{"formula": "Mg3Ni2Ga", "sg": "Fd-3m", "case": "r2SCAN structure", "xc": "r²SCAN + Boltzmann transport with a constant mean free path", "remark": "this method missed its lab check; the bands' parts of the mean Hall coefficient nearly cancel, so unequal scattering could change even its sign", "apparent Hall density at T = 295 K based on the magnitude of the average R_H [×10²² cm⁻³]": 7.27, "μ_H(295 K) per nm of mean free path [cm²/Vs]": 0.573}
{"formula": "an isolated pair of neutral S and Nb atoms", "case": "lowest electronic state found, relative to the separate atoms", "xc": "scalar-relativistic Hartree-Fock", "remark": "not checked against measurements", "two-body interaction energy at 0.2 Å separation [eV]": 11832.0, "two-body interaction energy at 0.25 Å separation [eV]": 7241.5, "two-body interaction energy at 0.3 Å separation [eV]": 4744.6, "two-body interaction energy at 0.35 Å separation [eV]": 3299.9, "two-body interaction energy at 0.4 Å separation [eV]": 2373.0, "two-body interaction energy at 0.45 Å separation [eV]": 1693.0}